| compound | symmetry | case | functional | remark | result |
|---|---|---|---|---|---|
| BiSbSeTe2 | Cm | neutral Sb vacancy (site 1 of 2), supercell of 30 atoms | rev-vdW-DF2 | doubtful | net spin magnetic moment per cell 1.045 Bohr magnetons |
| ordered Hf0.5Zr0.5N(11-20) slab | P-6m2 | 4.7 Å slab | DFT-PBEsol | - | work function Φ 3.72 eV |